r²SCAN+rVV10 gives wz-Al₀.₆₇Sc₀.₃₃N with a cation-site Y concentration of 2.08% (σ = 0, single SQS configuration, Al₃₁Sc₁₆YN₄₈) an average Bader charge of Al of 2.49 e, an average Bader charge of Sc of 1.88 e, an average Bader charge of Y of 1.94 e and an average Bader charge of N of -2.28 e.
r²SCAN+rVV10 predicts that wurtzite AlN with 16.7% Ca and 16.7% Si on the cation sublattice ((0001) layer biaxially strained by +1%, one Al₃₂Ca₈Si₈N₄₈ quasirandom cell, no configurational averaging) has an average Bader charge of Al of 2.49 e, an average Bader charge of Ca of 1.43 e, an average Bader charge of Si of 3.12 e and an average Bader charge of N of -2.42 e.